When ThFeAsN (#129) is calculated with r2SCAN meta-GGA, the maximum local moment m$_{max}$ is 2.89 μ_B, the magnetic polarization J is 0.00 T and the min(E$_{non}$-FM) − E$_{FM}$ is -326 meV per magnetic atom.
When YbZnF$_{4}$ (#88) is calculated with r2SCAN meta-GGA (remark: the magnetic order is undecided), the maximum local moment m$_{max}$ is 0.20 μ_B, the magnetic polarization J is 0.03 T and the min(E$_{non}$-FM) − E$_{FM}$ is 0.0 meV per magnetic atom.
When Mn$_{4}$FeCo$_{7}$Si$_{4}$ (#38) is calculated with r2SCAN meta-GGA, the maximum local moment m$_{max}$ is 3.09 μ_B, the magnetic polarization J is 1.28 T, the absolute spin polarisation at the Fermi level is 100 % and the min(E$_{non}$-FM) − E$_{FM}$ is 66 meV per magnetic atom.
We ran r2SCAN meta-GGA on GdTa$_{2}$B$_{6}$ (#194) and found that its maximum local moment m$_{max}$ is 7.02 μ_B, its magnetic polarization J is 0.00 T, its absolute spin polarisation at the Fermi level is 0.0 % and its min(E$_{non}$-FM) − E$_{FM}$ is -4 meV per magnetic atom.